{"formula": "monoclinic HfO2", "case": "Zr_Hf-Ca_Hf associate, charge -1, spin 1/2, about C1 symmetry, nucleus: Hf with 7 O at 2.03 to 2.34 Å, 2.04 Å from the atom with the most spin", "xc": "HSE06", "remark": "this charge is never the stable one; the isotropic part lacks core polarization", "isotropic hyperfine coupling constant of ¹⁷⁷Hf [MHz]": -26.5, "dipolar ¹⁷⁷Hf hyperfine coupling constant T (A∥ = a_iso + 2T) [MHz]": -1.03}